RuV₂O₆ (space group P1̄) / r2SCAN+U / mean atomic volume: 10 Å^3/atom
Zr₂SiN₄ (space group P2₁/c) / r2SCAN meta-GGA / mean atomic volume: 11 Å^3/atom
RuVO₄ (space group Cc) / r2SCAN+U (remark: the magnetic order is undecided) / net spin moment: 0.0 μ_B/atom
NiBe₃O (space group P4̄m2) / r2SCAN meta-GGA / shear modulus G: 105 GPa / modulus of elasticity: 261 GPa